Calculated properties

## OH-terminated amorphous SiO2 (4.1 OH nm⁻²), band of the antisymmetric Si-O stretch of OH bonded to Si (mixed with the bend of OH bonded to Si; one mode per cell) at the reacting site before the step O-H* + HfCl4 → O-HfCl3* + HCl, 1.5 nm² surface cell
DFT (PBEsol) results
remark: one small patch, and a learned potential made the glass
bond length averaged over the stretching bonds: 1.619 Å